At the r2SCAN+U level, Rb2KMoF6 (Fm-3m) shows a D_calc of 3.72 g/cc. When Rb2KMoF6 (Fm-3m) is measured, the density is 3.92 g/cm³ (elpasolite, powder).

At the HSEsol level, SrP (#189) shows a total magnetic moment per atom of 0.00 μ_B/atom.

According to DD-r2SCANH with spin-orbit coupling, LuCl3 (R-3) has a DD-r2SCANH minimum direct gap minus fundamental gap of 0.26 eV.

According to r2SCAN+rVV10, trivanadium tetrasulfide (#12) has a largest site-resolved magnetic moment of 1.81 μB, a spontaneous magnetization of 0.00 T, a magnitude of the spin polarization at the Fermi level of 0.0 % and a ferromagnetic stabilization energy relative to the lowest competing magnetic order of -118 meV per magnetic atom.

According to r²SCAN, Ag2IrO2(AsO4) (#2) has a mean atomic volume of 13.3 A^3/atom.

According to r2SCAN+U, manganese(II) selenite (#161) has a computed energy gap of 3.19 eV.

At the DD-RSH-CAM with spin-orbit coupling level, Ba3Si4H2 (#136) shows a computed difference between the lowest direct and fundamental band gaps (E_dir − Eg) in DD-RSH-CAM of 0.05 eV.

According to r2SCAN+U, with Eu²⁺ and U = 5 eV, EuAlBS4 (#23) has a lowest empty 4f level in r2SCAN+U of 10.9 eV and a r2SCAN+U energy of the highest occupied 4f state of 0.3 eV.

According to r²SCAN, LuCo4B (#191) has a D_calc of 9.75 g/cc, a formation energy with respect to competing phases of 50 meV atom⁻¹, an E_coh of 5.14 eV/atom and a D(EF) of 0.60 per eV per atom.

According to LDA, Ti2Re4Fe7 (R-3m) (remark: the magnetic order is undecided) has a largest site-resolved magnetic moment of 0.60 μB, a spontaneous magnetization of 0.28 T, a magnitude of the spin polarization at the Fermi level of 43 % and a ferromagnetic stabilization energy relative to the lowest competing magnetic order of 3 meV per magnetic atom.

At the r²SCAN level, K3InBr3Cl (#221) shows a clamped-ion permittivity ε∞ computed with the r2SCAN functional of 3.35.

At the r²SCAN level, ZrMo2Ni2B4 (Immm) shows a mean atomic volume of 10.3 A^3/atom.